Simulation summary

SrAu2O4 [I41/a], neutral Au vacancy, 28-atom cell, from the pure elements
functional: SevenNet-0 (machine-learned potential)
energy of formation: 3.2 eV

Zr4N4Cl3Br, neutral Cl vacancy (site 1 of 2) in a sheet, 36-atom cell, from the pure elements
functional: r²SCAN+D3(BJ)
remark: doubtful: it includes the strain energy of another functional's geometry
energy of formation: 4.6 eV